Calculations on Bi3SbS4Te2 (Cm) with r2SCAN+D3(BJ) (remark: doubtful: the cell and its end members may not have kept one structure) yield an energy relative to the composition-weighted average of Bi2S2Te and Sb2S2Te in their R3m forms of -7.857 meV per atom.